Computed values

amorphous Ta71Zr17Hf12 oxide
functional: r²SCAN
remark: a learned potential made the glass
static dielectric constant: 19.665